Hg₂SeTe (I2₁2₁2₁, no. 24)
functional: r²SCAN
heat of formation: -0.21 eV/atom

In3TiSn2N2 (P3m1)
functional: r2SCAN+SOC
heat of formation: -0.14 eV/atom